Calculated properties

At the r2SCAN with HSE06 band edges level, interstitial W in HfO2 [Pca21] (remark: a lower state may be missing; an unsure finite-size correction; a charge may not be stable; such peaks were too low in GaN) shows a luminescence band maximum for radiative capture of an electron by the defect with charge +4 of 2.52 eV.
According to r2SCAN with HSE06 band edges, O on C's site in 4H-SiC [P63mc] (on the 2b site with 4 Si neighbours at a mean 1.88 Å) (remark: such peaks were too low in GaN) has a vertical emission energy for radiative hole capture by the +1 state of 1.64 eV.
According to r2SCAN with HSE06 band edges, tantalum-site phosphorus (P_Ta) in B-tantalum pentoxide (remark: such peaks were too low in GaN) has a vertical emission energy for radiative hole capture by the -2 state of 2.51 eV.
According to r2SCAN+rVV10 with HSE06 band edges, interstitial P in 3R-MoS2 [R3m] (remark: a lower state may be missing; such peaks were too low in GaN) has a luminescence band maximum for radiative capture of an electron by the defect with charge 0 of 1.05 eV.
At the r2SCAN with HSE06 band edges level, titanium in an interstitial position (Ti_i) in zirconia (ZrO2) [P4_2/nmc] (remark: a lower state may be missing; such peaks were too low in GaN) shows a vertical emission energy for radiative hole capture by the +2 state of 2.37 eV.
According to r2SCAN with HSE06 band edges, calcium-site lithium (Li_Ca) in fluorite calcium fluoride (remark: such peaks were too low in GaN; this method missed its lab check on levels) has a luminescence band maximum for radiative capture of an electron by the defect with charge 0 of 4.89 eV.
At the r2SCAN with HSE06 band edges + a polaron self-interaction correction level, zinc in an interstitial position (Zn_i) in ordered Hf0.5Zr0.5O2 [Cmmm] (remark: a lower state may be missing; such peaks were too low in GaN) shows a vertical emission energy for radiative hole capture by the +1 state of 3.78 eV.
At the r2SCAN with HSE06 band edges level, phosphorus-site chlorine (Cl_P) in zincblende aluminum phosphide [F-43m] (remark: such peaks were too low in GaN) shows a vertical emission energy for radiative hole capture by the +1 state of 1.74 eV.
At the r2SCAN with HSE06 band edges level, lead-site molybdenum (Mo_Pb) in ordered PbZr0.5Ti0.5O3 [R3m] (at the 3a Wyckoff position with 9 O nearest neighbours, average distance 2.77 Å) (remark: a lower state may be missing; such peaks were too low in GaN) shows a luminescence band maximum for radiative capture of an electron by the defect with charge +4 of 1.12 eV.
According to r2SCAN with HSE06 band edges, silicon-site palladium (Pd_Si) in α-silicon nitride (substitutional on Wyckoff letter c (multiplicity 6), nitrogen coordination number 4, mean neighbour distance 1.74 Å) (remark: such peaks were too low in GaN) has a vertical emission energy for radiative hole capture by the -2 state of 2.52 eV.
According to r2SCAN+rVV10 with HSE06 band edges, aluminum-site chromium (Cr_Al) in aluminum antimonide (AlSb) [F-43m] (remark: such peaks were too low in GaN; this method missed its lab check on levels) has a luminescence band maximum for radiative capture of an electron by the defect with charge 0 of 0.80 eV.
According to r2SCAN with HSE06 band edges, aluminum in an interstitial position (Al_i) in α-quartz silica [P3_221] (remark: a lower state may be missing; an unsure finite-size correction; such peaks were too low in GaN) has a luminescence band maximum for radiative capture of an electron by the defect with charge +3 of 2.41 eV.